crystal & symmetry & case & functional & remark & ionization energy [eV] & observed \\
\hline
ordered HfS$_{0.2}$Se$_{1.6}$Te$_{0.2}$ & Cm, no. 8 & free-standing 2D crystal, 2 monolayers & rVV10 & - & 5.6 & - \\
SrAuP & P2$_1$3, no. 198 & (0 0 1) surface plane, d$_{slab}$ = 9.8 Å & DFT-HSE06 & - & 4.0 & - \\
plumboselite (Pb$_3$SeO$_5$) & - & free-standing 2D crystal, 1L nanosheet & rVV10 & - & 5.6 & - \\
Cs$_5$CuSb$_2$ & R$\bar{3}$m, no. 166 & (11$\bar{2}$0) surface plane, d$_{slab}$ = 9.5 Å & DFT-HSE06 & - & 2.3 & - \\
AlAs & - & (1 1 0) surface plane, d$_{slab}$ = 4.0 Å & DFT-r2SCAN & - & 5.9 & AlAs (F-43m): ionisation energy = 6 eV \\
tetragonal BaO2 & I4/mmm & (100) surface, 3.8 Å film & DFT-PBEsol & - & 4.1 & - \\
CaCuO$_2$ & Cmcm, no. 63 & (0 0 1) surface plane, d$_{slab}$ = 7.7 Å & DFT-PBEsol & - & 4.4 & - \\
CuAlSSe & Cc & (010) surface, 3.8 Å film & DFT-HSE06 & - & 6.6 & - \\
MgZnTe2 & I-42d & (110) surface, 6.7 Å film & DFT-PBEsol & - & 5.5 & - \\
Pb$_4$SnS$_4$Se & Cm, no. 8 & (0 1 0) surface plane, d$_{slab}$ = 4.2 Å & HSE03 & - & 5.0 & - \\
AsSeCl & - & free-standing 2D crystal & HSEsol & - & 6.4 & - \\
GaAl$_2$P$_2$Sb & I$\bar{4}$m2, no. 119 & (1 0 0) surface plane, d$_{slab}$ = 8.0 Å & WC & - & 4.9 & - \\
CaTlTeI & - & free-standing 2D crystal & DFT (LDA) & doubtful & 6.3 & - \\
Hg3Zn2Se2Te3 & Cm & (010) surface, 8.7 Å film & DFT-HSE06 & - & 5.6 & - \\
beta-KBH$_4$ & - & (1 0 0) surface plane, d$_{slab}$ = 4.6 Å & SG4 & - & 6.5 & - \\
KGeO$_6$I & P312, no. 149 & (11$\bar{2}$0) surface plane, d$_{slab}$ = 7.6 Å & r2SCAN+rVV10 & - & 7.0 & - \\
Ga6Se5S & - & sheet & DFT-HSE06 & doubtful & 6.3 & - \\
ordered Hg$_{0.4}$Zn$_{0.6}$S & Imm2, no. 44 & (1 0 0) surface plane, d$_{slab}$ = 3.9 Å & HISS+SOC & - & 6.9 & - \\
MoTe$_2$ & P$\bar{6}$m2, no. 187 & free-standing 2D crystal, 1L nanosheet & DFT-HSE06 & - & 5.2 & MoTe2 (P63/mmc): ionisation energy = 4.9 eV ((0001) face, photoemission) \\
ZrBrCl & - & selenium replacing chlorine in a sheet, x_Se = 12.5% & DFT-r2SCAN & doubtful & 4.7 & - \\
AgBO2 & I-42d & (110) surface, 4.9 Å film & DFT-r2SCAN & - & 5.5 & - \\
Rb$_2$PtAs$_2$ & Cmcm, no. 63 & (1 0 0) surface plane, d$_{slab}$ = 13.2 Å & HLE16 & - & 3.0 & - \\
delafossite CuAlO$_2$ & R$\bar{3}$m, no. 166 & (11$\bar{2}$0) surface plane, d$_{slab}$ = 7.1 Å & DFT-HSE06 & - & 5.3 & - \\
PbClI & P3m1, no. 156 & free-standing 2D crystal, 1L nanosheet & HSE12 & doubtful & 7.5 & - \\
YClBr$_2$ & C2/m, no. 12 & free-standing 2D crystal, 1L nanosheet & optPBE-vdW & - & 7.7 & - \\
In$_3$P$_2$As & Pmn2$_1$, no. 31 & (1 0 0) surface plane, d$_{slab}$ = 8.4 Å & DFT-r2SCAN & - & 5.4 & - \\
Sr2CN2F2 & P-3m1 & (11-20) surface, 10.0 Å film & DFT (LDA) & - & 4.3 & - \\
SnPtO$_4$ & C2/m, no. 12 & free-standing 2D crystal, 1L nanosheet & OFR2 & - & 7.2 & - \\
Li$_2$TeCl$_6$ & P$\bar{3}$1m, no. 162 & free-standing 2D crystal, 2 monolayers & r2SCAN+D3(BJ) & - & 7.5 & - \\
ordered PtS$_{1.5}$Se$_{0.5}$ & C2/m, no. 12 & free-standing 2D crystal, 2 monolayers & DFT (LDA) & - & 5.9 & - \\
Pb$_3$Sn$_2$Se$_5$ & - & (010) slab, around 9 Å thick, {100} surface in the parent cubic setting, substitutional Mg on the outermost Sn sites & DFT-r2SCAN & - & 4.5 & - \\
ordered PbSe$_{0.5}$Te$_{0.5}$ & I4$_1$/amd, no. 141 & (1 0 0) surface plane, d$_{slab}$ = 12.6 Å & DFT-PBEsol & - & 4.5 & - \\